Calculated properties

* Zr2CN(100) in #129, d_slab = 4.9 Å: DFT (PBEsol) average DOS within approximately ±0.2 eV of the Fermi level 0.567 states/eV per atom
* PdNi2 in #71: DFT (PBEsol) average DOS within approximately ±0.2 eV of the Fermi level 1.626 states/eV per atom, mean carrier speed at the Fermi energy 2.471 10⁵ m/s, near-E_F spin polarization -80.62 %, largest local spin magnetic moment μ_spin 0.705 μB
* C49 titanium disilicide in #63: DFT-LDA average DOS within approximately ±0.2 eV of the Fermi level 0.259 states/eV per atom
* PtAg3 in Pm-3m, (111) surface, 4.6 Å film: PW91 (remark: doubtful) average DOS within approximately ±0.2 eV of the Fermi level 0.351 states/eV per atom